substrate-free ZrO2 film 6 cation layers thick, cut parallel to the (-111) plane of the monoclinic P21/c crystal, 2 H2O adsorbed per face, 1 Sr for Zr and 1 O vacancy per 44 Å² cell, dopants in the middle layers
functional: r²SCAN+rVV10
remark: not checked against measurements
solution energy E_sol referenced to NaCl-type SrO and monoclinic ZrO2: 1.513 eV per Sr